Q: What does TPSS give for N3 W1 Y1 (R3c, No. 161) (-3% [11-20] uniaxial strain, lateral dimensions fixed)?
A: The theoretical energy band gap is 1.66 eV.

Q: What does PBEsol give for Li3MoO3F3 (R3)?
A: The volume is 10.2 A^3/atom.